Calculated properties

Crystal, System, Theory, Remark, Result
amorphous HfO2 with 6.7 OH per nm², "reaction [C2H5O]* + HfCp(NMe2)3 → NMe2* + [C2H5O]Hf(C5H5)(NMe2)2 (HfCp(NMe2)3 = (cyclopentadienyl)tris(dimethylamido)hafnium) at a full inhibitor layer of ethanol (bound by EtOH + OH* → C2H5O* + H2O; 5.9 per nm²), 1.19 nm² cell, gas at 10 Pa", transition-state theory on optB88-vdW//r²SCAN+rVV10, "not checked against measurements; a higher saddle may lie on the way; from a constrained structure, not a true saddle; in the adsorbed product the ligand only bridges to the surface; one patch of a glass that a learned potential made; the constraint may raise the top; with estimated vibrations", "log10 of the net turnover frequency in s⁻¹ at 150 °C, neglecting competing reactions -33.9; log10 of the net turnover frequency in s⁻¹ at 250 °C, neglecting competing reactions -28.8; log10 of the net turnover frequency in s⁻¹ at 350 °C, neglecting competing reactions -25.3"
Si substituting for Co at the coincidence interface of Si-terminated CoSi2(111) with bcc Ta(110), "substituting for Co 1.5 Å from the interface plane, one antisite atom per 1.22 nm², matched at 5:8 surface cells, rotated by 24.7°, Ta strained by 0.5% and -1.5%", r2SCAN, "not checked against measurements; an idealized interface, with no sites tried inside the Ta", segregation energy relative to a substitutional site in bulk CoSi2 (negative = favorable segregation) 0.27 eV
a single Mo adatom at a B step (with a triangular microfacet) of Au(111), -, r²SCAN+rVV10, "this method missed its lab check on metal adatoms; probably depends on the cell's size; one such structure, met by chance", free-atom-referenced adsorption energy once the atom has entered or restructured the surface -3.783 eV
CH2N* → HCN* + H* on Mo(321), -, r²SCAN+rVV10//rev-vdW-DF2, the same calculation in rev-vdW-DF2 missed its lab check, barrier height from the adsorbed reactant to the transition state 0.70 eV
gas-phase ion-pair formation e⁻ + SnCpCl3 → SnCpCl2⁺ + Cl⁻ + e⁻, -, B2GP-PLYP-D3(BJ)//ωB97X-D3(BJ), not checked against measurements, thermochemical threshold E_th(0 K) 7.40 eV
abstraction transition state of In(CH3)3(g) + H(g) → In(CH2)(CH3)2(g) + H2(g), reaction path with spin multiplicity 2, ωB97X-D3(BJ), -, magnitude of the imaginary wavenumber 1452 cm^-1; net charge of the first reactant fragment from Hirshfeld population analysis 0.03 e; spin density summed over the first reactant's atoms 0.59
a free-standing (011) film of 12 cation layers cut from polar orthorhombic (Pca21) Hf0.5Zr0.5O2, "polar axis c, Hf and Zr in alternate planes, with 1 × (OH⁻ added on the positive face and H⁺ added on the negative face) per 37 Å² cell", one-shot HSE06 on r²SCAN+rVV10 orbitals and geometries, not checked against measurements, "specific surface energy (mean of both faces, relative to the crystal and free H2O at 0 K) 1.09 J/m^2; excess energy over the bulk monoclinic (P21/c) polymorph and free H2O molecules at 0 K 277.8 meV per cation; bulk energy difference ΔE, parent phase minus monoclinic (P21/c) phase 66.1 meV per cation"
β-phase Ga2O3 (C2/m) doped on O sites to F/(F + O) = 1.67 at.% (9.5×10²⁰ F atoms/cm³), "neutral dopant in a periodic supercell, site coordinated by 3 Ga (1 tetrahedral), undoped r2SCAN lattice parameters, C_s site symmetry, without SOC", LAK on r²SCAN geometries, "the same calculation in HSE06 missed its lab check; another form is close in energy, and other methods may prefer it", calculated doping-induced band gap change between the host-like band edges -0.060 eV